1. zinc-blende AlP in F-43m, cubic, Ti-for-Al substitution, charge state +1: DFT (PBEsol) Ti-P bond length (4 nearest P atoms) 2.38 Å, force constant k of the Ti–P stretch (4 nearest P atoms) 8.0 eV/Å²
2. cubic InP in F-43m, cubic, Ti-for-In substitution, charge state +1: hybrid DFT (HSE06) Ti-P bond length (4 nearest P atoms) 2.42 Å, force constant k of the Ti–P stretch (4 nearest P atoms) 6.6 eV/Å²